Task: estimate the G0W0@ωB97X-D3(BJ)//ωB97X-D3(BJ) result for gaseous ZrCp2Me2 (name: bis(cyclopentadienyl)dimethylzirconium) (remark: not checked against measurements).
Answer: binding energy of occupied level 7 (counted from the highest, with levels of like energy grouped) 13.2 eV, binding energy of occupied level 8 (counted from the highest, with levels of like energy grouped) 13.2 eV, binding energy of occupied level 9 (counted from the highest, with levels of like energy grouped) 13.7 eV, binding energy of occupied level 10 (counted from the highest, with levels of like energy grouped) 13.8 eV, binding energy of occupied level 11 (counted from the highest, with levels of like energy grouped) 17.6 eV and binding energy of occupied level 12 (counted from the highest, with levels of like energy grouped) 18.1 eV

Q: What does HSE06 on r2SCAN geometries give for an In atom (bonded to 5 O; to 6 O without the defect; 2.60 Å from the defect) at interstitial H (charge +1; as a hydroxyl; nearest metals Ga at 2.6 Å, In at 2.6 Å, In at 2.8 Å, In at 3.0 Å and In at 3.3 Å) in amorphous InGaZnO_x (In/Ga/Zn molar ratio 4/1/1) (remark: such values missed their lab check, which had only other elements; a learned potential made the glass; the structure isn't a minimum in HSE06; includes a lasting rearrangement of the glass)?
A: The quadrupole coupling C_Q of ¹¹⁵In is -134 MHz.

Q: What does rev-vdW-DF2 give for the band of the symmetric Ge-H stretch of GeH2 bonded to Ge (one mode per cell) at the reacting site after the step Ge2H6(g) → Ge2H5* + H* (at neighbouring atoms of two dimers in one row (bare Si and bare Ge)) on (2×1) reconstruction of clean Si(001) (cell area 2.4 nm²) (remark: the product may have lower forms)?
A: The mean length of the stretching bonds is 1.539 Å.

Task: estimate the DFT (PBEsol) result for the band of the antisymmetric N-H stretch of NH2 bonded to Si (one mode per cell) at the reacting site before the step N-H* + N-HfCl3* → (N)2HfCl2* + HCl (earlier: HfCl4 binds at N-H and loses Cl as HCl) on β-Si<sub>3</sub>N<sub>4</sub>(0001) with 6.0 NH<sub>2</sub>/nm² and 6.0 NH/nm² (cell area 1.5 nm²) (remark: such values missed their lab check in r2SCAN+rVV10).
Answer: harmonic wavenumber 3547 cm-1

Task: estimate the LAK on r2SCAN geometries result for α-Ga<sub>2</sub>O<sub>3</sub> (R-3c) with a 6.25% Sb fraction on the Ga sublattice (2.6×10²¹ cm⁻³) (neutral dopants in a periodic supercell, undoped r2SCAN lattice parameters, without SOC) (remark: not checked against measurements).
Answer: theoretical mean energy of the impurity band in the gap (above the valence band edge) 2.83 eV, theoretical bottom of the impurity band in the gap (above the valence band edge) 2.39 eV, theoretical top of the impurity band in the gap (above the valence band edge) 2.91 eV, filling of the impurity band in the gap 100 %, share on Sb of the impurity band in the gap 36 % and share on Sb's neighbors of the impurity band in the gap 52 %

Q: What does r2SCAN on r2SCAN+rVV10 geometries give for an N atom (in C4H13HfN2O; bonded to 2 C and Hf) of the adsorbed product of the step O-Hf(NMe2)3* + H2O → O-Hf(NMe2)2(OH)* + HNMe2 (earlier: Hf(NMe2)4 binds at O-H and loses NMe2 as HNMe2) on amorphous HfO<sub>2</sub> with a surface OH density of 6.7 nm⁻² (0.84 nm⁻² coverage) (remark: one small patch, and a learned potential made the glass; the product may have lower forms)?
A: The Bader charge of N (ground state) is -1.31 e, the Bader charge of N (with the core hole, counting its charge) is -1.20 e and the adsorbate's gain of Bader electrons with the core hole (which overstates the charge transfer) is 0.19.

Q: What does hybrid DFT (HSE06) give for an added F atom (bonded to 1 Zn at 2.09 Å and 2 Hf at 2.19 to 2.52 Å; 0.2 Å into the amorphous HfO2 from the interface) at an O vacancy with added 2 F (charge 0; 1.4 Å into the amorphous HfO2 from the interface) in a stack of amorphous InGa<sub>3</sub>Zn<sub>2</sub>O<sub>8</sub> capped with amorphous HfO<sub>2</sub> (remark: one small model of the interface; includes a wider rearrangement of the stack)?
A: The intrinsic-atomic-orbital (IAO) charge of F (ground state) is -0.61 e.

Task: estimate the PBE0-D3(BJ)//ωB97X-D3(BJ) result for the product complex of the gas-phase ligand exchange InF3 + GeH4 → InHF2 + GeH3F (singlet) (remark: not checked against measurements).
Answer: enthalpy at 298 K relative to the separated reactants -105.6 kJ/mol